SbS2 (space group C2/m), interstitial H; r2SCAN+rVV10, against HSE06's band edges; defect's deepest level, from the nearer band edge: 0.71 eV; defect's donor level, below the conduction-band bottom: 1.01 eV; defect's acceptor level, above the valence-band top: 0.71 eV; formation energy of interstitial H⁺ at the valence-band top: 0.46 eV
orthorhombic O3 Sr1 (space group Aea2), interstitial H; r2SCAN, against HSE06's band edges; defect's deepest level, from the nearer band edge: 0.87 eV; defect's acceptor level, above the valence-band top: 0.87 eV; formation energy of interstitial H⁺ at the valence-band top: -0.09 eV
triclinic Ga4 Ge3 N10 Zn3 (space group P1), Mg-for-Ga substitution; r2SCAN, against HSE06's band edges; defect's deepest level, from the nearer band edge: 0.36 eV; dopant acceptor level above the valence-band top: 0.36 eV
tetragonal ordered Ga0.2Al0.8As0.5P0.5 (space group P-4m2), Si-for-P substitution; r2SCAN, against HSE06's band edges; defect's deepest level, from the nearer band edge: 0.36 eV; defect's acceptor level, above the valence-band top: 0.36 eV; defect's classical barrier to capture: 3.44 eV; peak energy of the acceptor's emission: 1.34 eV
tetragonal Be1 O2 Zn1 (space group I-42d), interstitial Au; r2SCAN, against HSE06's band edges; defect's deepest level, from the nearer band edge: 1.16 eV
orthorhombic C (space group Immm), N substitutional; r2SCAN+rVV10, against HSE06's band edges; defect's deepest level, from the nearer band edge: 0.57 eV; dopant donor level below the conduction-band bottom: 0.57 eV
Ag2GeTeS2 (space group Imm2), P on S's site; r2SCAN+rVV10, against HSE06's band edges; defect's deepest level, from the nearer band edge: 0.40 eV; defect's donor level, below the conduction-band bottom: 0.87 eV; defect's acceptor level, above the valence-band top: 0.58 eV; defect's classical barrier to capture: 0.50 eV; peak energy of the acceptor's emission: 0.47 eV
β-GeSe2 (space group P21/c), interstitial H; r2SCAN+rVV10, against HSE06's band edges; defect's deepest level, from the nearer band edge: 1.02 eV; defect's donor level, below the conduction-band bottom: 1.02 eV; formation energy of interstitial H⁺ at the valence-band top: 0.23 eV